the reaction cyclo[C(C(C)(CH2))CHCHC(CO)CHCH]* → cyclo[C(CC)CHCHC(CO)CHCH]* + CH2* on Ru(10-11) was studied in rev-vdW-DF2, where its breaking C–C bond length in the transition state equals 2.04 Å, its imaginary frequency of the transition state (magnitude, rigid slab) equals 430 cm-1, its net QTAIM charge on the adsorbate in the transition state equals -1.92 e and its change in forward activation energy on including zero-point energy equals -0.13 eV.

the dissociation step *CHC(O)CCO → *CHC(C)O + *CO on the (211) facet of Ir was studied in rev-vdW-DF2, where its breaking C–C bond length in the transition state equals 1.93 Å, its imaginary frequency of the transition state (magnitude, rigid slab) equals 622 cm-1, its net QTAIM charge on the adsorbate in the transition state equals -0.70 e and its change in forward activation energy on including zero-point energy equals -0.07 eV.